Q: What does r2SCAN ΔSCF on r2SCAN+rVV10 geometries give for a surface Hf atom (bonded to 6 O, and to N of the adsorbate; 3.2 Å below the adsorbate-free surface's top heavy atom) beside intact adsorbed SiMe3(NMe2) on amorphous HfO2 with 6.7 OH per nm² (coverage 0.84 per nm²) (remark: its lab check passed, but had no case like this; one small patch, and a learned potential made the glass; less sure for a transition metal in a compound)?
A: The core-level Hf 4f7/2 binding-energy shift (relative to the substrate's own line) is 0.28 eV, the initial-state part of the Hf 4f7/2 shift (relative to the substrate's own line) is 0.26 eV and the final-state (screening) part of the Hf 4f7/2 shift (relative to the substrate's own line) is 0.02 eV.